crystal	theory	remark	barrier to zirconium migration by an interstitial or interstitialcy mechanism along [001] [eV]	barrier to zirconium migration by an interstitial or interstitialcy mechanism along [1-30] [eV]
Zr diffusion along the Σ5(310)[001] symmetric tilt GB in bcc Mo	r²SCAN	this method missed its lab check; may depend on the cell's width	0.92	2.77